## gaseous InF2(NH2), name: amidodifluoroindium
ωB97M-V without VV10//ωB97X-D3(BJ) results
remark: not checked against measurements
mean static electronic polarizability volume α′: 6.13 Å^3

## gaseous AuCl(N2), name: chloro(dinitrogen)gold
ωB97M-V without VV10//ωB97X-D3(BJ) results
remark: not checked against measurements
mean static electronic polarizability volume α′: 9.04 Å^3

## gaseous InCl(AsH3), name: (arsine)chloroindium
ωB97M-V without VV10//ωB97X-D3(BJ) results
remark: not checked against measurements
mean static electronic polarizability volume α′: 14.4 Å^3

## gaseous FeBr2(CO), name: dibromo(carbonyl)iron
ωB97M-V without VV10//ωB97X-D3(BJ) results
remark: not checked against measurements
mean static electronic polarizability volume α′: 12.9 Å^3

## gaseous SiClI2, name: chlorodiiodosilyl radical
ωB97M-V without VV10//ωB97X-D3(BJ) results
remark: not checked against measurements
mean static electronic polarizability volume α′: 17.1 Å^3

## gaseous SnMe(NMe2)3, name: tris(dimethylamido)(methyl)tin
ωB97M-V without VV10//ωB97X-D3(BJ) results
remark: not checked against measurements
mean static electronic polarizability volume α′: 22.9 Å^3

## gaseous MnS2, name: manganese disulfide
ωB97M-V without VV10//ωB97X-D3(BJ) results
remark: not checked against measurements; spin-contaminated
mean static electronic polarizability volume α′: 11.6 Å^3

## gaseous BMe(AsH3), name: (arsine)(methyl)boron
ωB97M-V without VV10//ωB97X-D3(BJ) results
remark: not checked against measurements; a ground state's spin is unsure
mean static electronic polarizability volume α′: 11.8 Å^3

## gaseous SiO(OH), name: hydroxooxosilicon
ωB97M-V without VV10//ωB97X-D3(BJ) results
remark: not checked against measurements
mean static electronic polarizability volume α′: 5.32 Å^3

## gaseous LuBr3, name: lutetium tribromide
ωB97M-V without VV10//ωB97X-D3(BJ) results
remark: not checked against measurements
mean static electronic polarizability volume α′: 15.0 Å^3

## gaseous HfF4(py), name: tetrafluoro(pyridine)hafnium
ωB97M-V without VV10//ωB97X-D3(BJ) results
remark: not checked against measurements
mean static electronic polarizability volume α′: 14.5 Å^3

## gaseous Ni(CO)3(PMe3), name: tricarbonyl(trimethylphosphine)nickel
ωB97M-V without VV10//ωB97X-D3(BJ) results
remark: not checked against measurements
mean static electronic polarizability volume α′: 20.5 Å^3

## gaseous SnHBr2, name: dibromohydridotin
ωB97M-V without VV10//ωB97X-D3(BJ) results
remark: not checked against measurements
mean static electronic polarizability volume α′: 13.1 Å^3

## gaseous W(OH)3, name: trihydroxotungsten
ωB97M-V without VV10//ωB97X-D3(BJ) results
remark: not checked against measurements; a ground state's spin is unsure
mean static electronic polarizability volume α′: 8.37 Å^3

## gaseous TaF5(C2H4), name: (ethylene)pentafluorotantalum
ωB97M-V without VV10//ωB97X-D3(BJ) results
remark: not checked against measurements
mean static electronic polarizability volume α′: 9.77 Å^3

## gaseous Ru(PH3), name: (phosphine)ruthenium
ωB97M-V without VV10//ωB97X-D3(BJ) results
remark: not checked against measurements; a species has a lower, rearranged form
mean static electronic polarizability volume α′: 12.3 Å^3

## gaseous CBrI2, name: bromodiiodomethyl radical
ωB97M-V without VV10//ωB97X-D3(BJ) results
remark: not checked against measurements
mean static electronic polarizability volume α′: 15.5 Å^3

## gaseous In(dmp), name: (3-dimethylaminopropyl)indium
ωB97M-V without VV10//ωB97X-D3(BJ) results
remark: not checked against measurements
mean static electronic polarizability volume α′: 18.6 Å^3

## gaseous ZnMeEt, name: ethyl(methyl)zinc
ωB97M-V without VV10//ωB97X-D3(BJ) results
remark: not checked against measurements
mean static electronic polarizability volume α′: 9.68 Å^3

## gaseous NHSiMe3, name: trimethylsilylaminyl radical
ωB97M-V without VV10//ωB97X-D3(BJ) results
remark: not checked against measurements
mean static electronic polarizability volume α′: 10.8 Å^3

## gaseous PtS2, name: platinum disulfide
ωB97M-V without VV10//ωB97X-D3(BJ) results
remark: not checked against measurements; spin-contaminated
mean static electronic polarizability volume α′: 13.1 Å^3

## gaseous GeMe3(SiCl3), name: trimethyl(trichlorosilyl)germane
ωB97M-V without VV10//ωB97X-D3(BJ) results
remark: not checked against measurements
mean static electronic polarizability volume α′: 20.3 Å^3

## gaseous IrCl2, name: iridium dichloride
ωB97M-V without VV10//ωB97X-D3(BJ) results
remark: not checked against measurements
mean static electronic polarizability volume α′: 10.2 Å^3

## gaseous RuBr2(CO)2, name: dibromodicarbonylruthenium
ωB97M-V without VV10//ωB97X-D3(BJ) results
remark: not checked against measurements
mean static electronic polarizability volume α′: 17.0 Å^3